DFT results

When the reaction Si2H6(g) → SiH3* + SiH3* (dissociative adsorption; SiH3 goes to the Si atom and SiH3 to the C atom) at two bonded surface atoms (bare Si and bare C) on otherwise H-terminated 4H-SiC(112̄0) (simulation box cross-sectional area: 1.07 nm2) is calculated with r2SCAN+rVV10, the zero-point correction to the adsorption energy before reaction is 0.05 eV and the zero-point correction to the reaction energy (from the separated reactants to the product) is 0.15 eV.
We ran r2SCAN+rVV10 on the reaction O-H* + Co(iPr-amd)2 → O-Co(iPr-amd)* + HiPr-amd (first ligand exchange; iPr-amd = N,N'-diisopropylacetamidinato) on OH-terminated α-Al₂O₃(0001) with a bridging-OH coverage of 15.3 per nm² (slab model with a 1.37 nm² lateral cell) (remark: a bond of the adsorbed molecule has already changed) and found that its zero-point correction to the adsorption energy before reaction is -0.01 eV.
When the ligand transfer F* + HCOOH → HCOO* + HF, which hands HCOO to a top Zr atom (originally bonded to 6 F) on β-ZrF₄ (1̄11) facet (periodic surface cell, 1.80 nm² in area) is calculated with r2SCAN+rVV10, the zero-point correction to the adsorption energy before reaction is 0.08 eV.
We ran r2SCAN+rVV10 on the ligand transfer F* + CF3COOH → CF3COO* + HF, which hands CF3COO to a top Zn atom (originally bonded to 4 F and 1 O) on fluorinated wurtzite ZnO(10-10), with 11.9 F per nm² (1.34 nm² cell) (remark: the surface is metastable, as it has a lower form) and found that its zero-point correction to the adsorption energy before reaction is 0.05 eV.